First-principles data

r2SCAN on r2SCAN+rVV10 geometries run on unsupported (111) nanosheet comprising 10 cationic layers of orthorhombic Pca21-Hf₀.₅Zr₀.₅O₂, polar axis c, Hf and Zr in alternate planes, with 1 × (F⁻ added on the positive face and O replaced by F on the negative face) per 45 Å² cell (remark: not checked against measurements) finished: surface energy (mean of both faces, relative to the crystal and free HF and H2O at 0 K) = 0.83 J/m², energy relative to the bulk monoclinic (P21/c) phase and free HF and H2O at 0 K = 172.6 meV per cation, energy of the crystal that it was cut from relative to the bulk monoclinic (P21/c) phase = 54.6 meV per cation, energy change from the bare film (per pair of charges put on the faces, taking up HF and giving off H2O, negative if favorable) = -4.103 eV, vacuum level at the polarization's positive face minus that at its negative face = 0.83 eV